SnGe2C3 (Cc, No. 9), P1-type ordering; DFT-PBEsol; density: 6.323 g/cm^3; avg. NN distance rNN: 2.003 angstrom; lattice parameter along the a axis: 5.777 angstrom; lattice parameter b: 10.02 angstrom; unit-cell parameter c: 5.765 angstrom; conventional unit-cell parameter β: 109.2 °
SrAl2ZrO6 (R32); DFT-PBEsol; density: 5.334 g/cm^3; avg. NN distance rNN: 1.959 angstrom; lattice parameter along the a axis: 5.269 angstrom; unit-cell parameter c: 12.77 angstrom
lithium indium tin antimonide LiInSnSb2 (P-4m2, No. 115); DFT-PBE; density: 4.668 g/cm^3; avg. NN distance rNN: 2.997 angstrom; lattice parameter along the a axis: 4.722 angstrom; unit-cell parameter c: 7.721 angstrom; mean distance d_avg of the 4 nearest atoms from the In site: 3.144 angstrom
intermetallic WCo2Al (Fm-3m, No. 225); DFT-PBEsol; density: 11.04 g/cm^3; avg. NN distance rNN: 2.523 angstrom; lattice parameter along the a axis: 5.826 angstrom; mean distance d_avg of the 8 nearest atoms from the Co site: 2.523 angstrom
Ge2Sb2Te5 (R3m, No. 160); rev-vdW-DF2; density: 6.163 g/cm^3; avg. NN distance rNN: 2.952 angstrom; lattice parameter along the a axis: 4.235 angstrom; unit-cell parameter c: 53.43 angstrom; mean distance d_avg of the 6 nearest atoms from the Sb site: 3.095 angstrom [expt.: Ge2Sb2Te5 (phase not stated): density = 6.15 g/cm³ (approximate)]
PbMgSSe (R3m, No. 160); DFT-PBEsol; density: 6.219 g/cm^3; avg. NN distance rNN: 2.759 angstrom; lattice parameter along the a axis: 3.982 angstrom; unit-cell parameter c: 19.98 angstrom; mean distance d_avg of the 3 nearest atoms from the Mg site: 2.644 angstrom
scandium hafnium hydride ScHfH4 (R-3m, No. 166); DFT-PBEsol; density: 7.317 g/cm^3; avg. NN distance rNN: 2.020 angstrom; lattice parameter along the a axis: 3.310 angstrom; unit-cell parameter c: 16.32 angstrom; mean distance d_avg of the 8 nearest atoms from the Hf site: 2.022 angstrom
lutetium tantalum oxide LuTaO4 (I41/amd, No. 141); DFT-PBEsol; density: 8.448 g/cm^3; avg. NN distance rNN: 1.905 angstrom; lattice parameter along the a axis: 7.093 angstrom; unit-cell parameter c: 6.563 angstrom; mean distance d_avg of the 4 nearest atoms from the Ta site: 1.848 angstrom [expt.: LuTaO4 (phase not stated): density = 9.75 g/cm³]